r2SCAN gives TaRhCu2 in I-4m2 a reflectance (450 nm) of 52 %, a reflectance (550 nm) of 51 %, a reflectance (633 nm) of 53 % and a reflectance (650 nm) of 53 %.